First-principles data

| compound | symmetry | system | functional | remark | result |
|---|---|---|---|---|---|
| Al7BN8 | Cm | Hf substitutional on Al, ordered compound, not a random alloy, Wyckoff site 4b, 4 × N at d_avg = 1.90 Å | HSE06 | a lower state may be missing; spin-orbit coupling matters here, and is left out; less sure for a partly filled d or f shell; the host's gap may be too narrow; this method missed its lab check | transition level above valence band (+1/0) 3.74 eV; transition level below conduction band (+1/0) 1.32 eV; transition level above valence band (0/-1) 4.08 eV; transition level below conduction band (0/-1) 0.97 eV |
| α-Si3N4 | P31c | Pb on Si's site, on the 6c site with 4 N neighbours at a mean 1.74 Å | G₀W₀@r2SCAN + r2SCAN relaxation energies | spin-orbit coupling matters here, and is left out; the host's gap may be too narrow; not converged with the cell's size; not checked against measurements | transition level above valence band (0/-2) 3.52 eV |
| wurtzite zinc monoxide | P63mc | N substitutional on O paired with a Zn vacancy defect, most stable geometry for each charge state | HSE06 | not checked against measurements | transition level above valence band (+1/-2) 1.88 eV; pressure coefficient of the transition level's height above the valence band (+1/-2) -22 meV/GPa; pressure coefficient of the transition level's depth below the conduction band (+1/-2) 38 meV/GPa |
| cuprite red copper oxide | - | Cd substitutional on Cu | HSE06 | spin-orbit coupling matters here, and is left out; this method missed its lab check | transition level above valence band (+1/0) 1.28 eV; transition level below conduction band (+1/0) 0.76 eV |